HSE06 ΔSCF on r²SCAN+rVV10 geometries run on hydroxylated (0001) surface of wurtzite ZnO with 5.6 bridging OH groups per nm², O atom (in HO2; bonded to H and O, and to Zn of the surface; donating an H bond to O) of the adsorbed product of the step OH* + H2O2 → OOH* + H2O, coverage = 0.92/nm2 (remark: not checked against measurements; the slab has an unscreened polarization field; the product may have lower forms; less sure, as electrons probably drifted into a level that the hole pulls down) finished: chemical shift ΔE_b of the O 1s photoelectron line, referred to O attached to H and a second O in gas-phase H₂O₂ = -5.18 eV
r²SCAN ΔSCF run on indium gallium oxide (amorphous, 1 In per 5 Ga), O atom (neighbours Ga at 1.88 Å (which has 4 O), Ga at 1.93 Å (5 O), Ga at 1.95 Å (5 O); 2.73 Å from the defect) at an O vacancy holding two H (charge 0; as two H on metals; the missing O was bonded to 1 In and 2 Ga; nearest metals Ga at 1.6 Å, Ga at 2.1 Å, In at 2.4 Å, Ga at 3.2 Å and Ga at 3.6 Å) (remark: not checked against measurements; a learned potential made the glass) finished: ΔE_B(O 1s) with respect to the pristine-film O average = -0.68 eV
HSE06 ΔSCF run on amorphous Al2O3 on amorphous SiO2, O atom (bonded to 1 Si at 1.68 Å and 2 Al at 1.89 to 1.91 Å; 2.6 Å from the defect's centre; 0.2 Å into the amorphous SiO2 from the interface) at an O vacancy with added H (charge +1; 1.1 Å into the amorphous Al2O3 from the interface) in a stack (remark: atoms' shifts narrowly missed their lab check; one small model of the interface; includes this model's interface dipole) finished: ΔBE(O 1s) vs. the interior mean of defect-free amorphous Al₂O₃ = 1.33 eV
PBEsol ΔSCF on r²SCAN geometries run on rhombohedral lanthanum aluminum oxide, complex formed by the O vacancy and the O vacancy, charge 0, atom: O with 2 Al at 1.89 to 1.92 Å and 4 La at 2.57 to 2.79 Å, 2.7 Å from the defect (remark: such values missed their lab check) finished: E_B(O 1s) − E_B(O 1s, perfect crystal) = 0.04 eV
HSE06 ΔSCF on r²SCAN geometries run on gallium zinc oxide (amorphous, 1 Ga per 1 Zn), O atom (neighbours Ga at 1.84 Å (which has 3 O), Ga at 1.90 Å (4 O), Zn at 1.96 Å (4 O); 2.84 Å from the defect) at an O vacancy holding one H (charge +1; as H on metal; the missing O was bonded to 1 Ga and 3 Zn; nearest metals Ga at 1.9 Å, Zn at 2.1 Å, Zn at 2.7 Å, Ga at 2.8 Å and Zn at 3.1 Å) (remark: not checked against measurements; a learned potential made the glass; without the cell's charged background, about 0.2 eV higher per unit of positive charge) finished: ΔE_B(O 1s) with respect to the pristine-film O average = 0.19 eV
LAK ΔSCF on r²SCAN geometries run on gallium zinc oxide (amorphous, 1 Ga per 2 Zn), O atom (neighbours Ga at 1.89 Å (which has 3 O), Ga at 1.89 Å (5 O), Zn at 1.96 Å (4 O); 3.18 Å from the defect) at an O vacancy (charge 0; the missing O was bonded to 2 Ga and 1 Zn; nearest metals Zn at 1.5 Å, Ga at 1.9 Å, Ga at 2.4 Å, Ga at 2.9 Å and Zn at 3.2 Å) (remark: not checked against measurements; a learned potential made the glass; includes a lasting rearrangement of the glass) finished: ΔE_B(O 1s) with respect to the pristine-film O average = -0.67 eV
PBEsol ΔSCF on HSE06 geometries run on Al₂O₃ on In₃GaZn₂O₈ (both amorphous), O atom (bonded to 1 Al at 1.80 Å, 1 Ga at 1.87 Å and 1 In at 2.20 Å; 0.2 Å into the amorphous Al2O3 from the interface) in a stack (remark: atoms' shifts narrowly missed their lab check; one small model of the interface) finished: O 1s chemical shift from the average binding energy in the bulk-like region of the amorphous Al₂O₃ = -0.19 eV, O 1s binding-energy shift in the initial-state approximation, referenced to the mean line inside the amorphous Al₂O₃ layer = 0.62 eV, final-state screening component of the O 1s XPS shift from the mean line in the bulk-like region of the amorphous Al₂O₃ = -0.81 eV
PBEsol ΔSCF on r²SCAN+rVV10 geometries run on (0001) face of beta-Si₃N₄ with surface densities of 6.0 nm⁻² F and 6.0 nm⁻² NH, O atom (bonded to C and Al; accepting an H bond from N) of intact adsorbed AlMe2(OiPr), coverage = 0.67/nm2 (remark: not checked against measurements; at best metastable, as a reacted form is lower) finished: O 1s binding energy shift relative to O bonded to C and Al in gas-phase AlMe2(OiPr) = -1.02 eV
RPBE ΔSCF on r²SCAN+rVV10 geometries run on clean (010)-oriented NiSi surface (Pnma convention, b shorter than a and c), O atom (bonded to S, and to Si of the surface; one of 2 alike) of intact adsorbed SO2, coverage = 0.89/nm2 (remark: not checked against measurements; the thin slab distorts; the surface is metastable, as it has a lower form) finished: O 1s binding energy shift relative to O bonded to S in gas-phase SO₂ (work function of the adsorbate-free surface added) = -3.65 eV
HSE06 ΔSCF on HSE06+D3(BJ) geometries run on single-layer MoS₂ with an amorphous HfO₂ overlayer, O atom (bonded to 3 Hf at 1.97 to 2.07 Å; 2.5 Å from the defect's centre; 6.5 Å into the amorphous HfO2 from the other interface) at an O vacancy (charge 0; 5.1 Å into the amorphous HfO2 from the interface) in a stack (remark: atoms' shifts narrowly missed their lab check; one small model of the interface) finished: ΔBE(O 1s) vs. the interior mean of defect-free amorphous HfO₂ = 0.15 eV
HSE06 ΔSCF on r²SCAN geometries run on amorphous Ga-Zn oxide (Ga:Zn = 1:5), O atom (neighbours Ga at 1.85 Å (which has 4 O), Zn at 1.94 Å (4 O), Zn at 1.99 Å (4 O); 2.36 Å from the defect) at an O vacancy (charge +2; the missing O was bonded to 1 Ga and 2 Zn; nearest metals Zn at 2.0 Å, Zn at 2.7 Å, Ga at 2.7 Å, Zn at 2.8 Å and Zn at 3.0 Å) (remark: not checked against measurements; a learned potential made the glass; includes a lasting rearrangement of the glass; without the cell's charged background, about 0.2 eV higher per unit of positive charge) finished: ΔE_B(O 1s) with respect to the pristine-film O average = 0.05 eV
r²SCAN ΔSCF on r²SCAN+rVV10 geometries run on surface-hydroxylated m-ZrO₂(001) (7.5 OH_br/nm²), O atom (in Cl2HHfO; bonded to H and Hf, and to Zr of the surface) of the adsorbed product of the step O-HfCl3* + H2O → O-HfCl2(OH)* + HCl (earlier: HfCl4 binds at O-H and loses Cl as HCl), coverage = 0.93/nm2 (remark: not checked against measurements; the product may have lower forms) finished: O 1s chemical shift referenced to the oxygen atom bonded to 2 H in the free H₂O molecule = -2.88 eV, initial-state component of the O 1s binding energy shift with respect to O coordinated by 2 H atoms in gaseous H₂O = 0.32 eV, core-hole screening part of the O 1s CLS relative to O coordinated to 2 H in an isolated H₂O molecule = -3.20 eV